Crystal & System & Theory & Remark & Result \\
\hline
hydroxylated anatase TiO$_{2}$(001) (4.7 terminal OH nm⁻²) after exchange of 4.7 OH nm⁻² for F & 1.28 nm² supercell & r2SCAN+rVV10 & from a provisional projection & mean ICOHP per F–Ti bond, added F with 1 Ti neighbours -6.43 eV; average F–Ti ICOBI of added F atoms coordinated to 1 Ti 0.95 \\
F-covered TiN(100) at a coverage of 22.4 F atoms/nm², starting from the clean surface & 0.71 nm² supercell & r2SCAN+rVV10 & a rebuilt layer, which a real surface needn't reach; from a provisional projection; the slab may be too thin & bond-averaged F–Ti ICOHP for added F with 2-fold Ti coordination and at least one bonded Ti more than 0.6 Å above it -3.44 eV; average ICOBI(F–Ti) (added F bound to 2 Ti, one or more of which sit over 0.6 Å above it) 0.38 \\